Crystal, Theory, Remark, n(633 nm)
amorphous Si64N26C10 at 2.445 g/cm³, r2SCAN with HSE06's shift, a learned potential made the glass; this method failed a lab check: refractive index, 3.272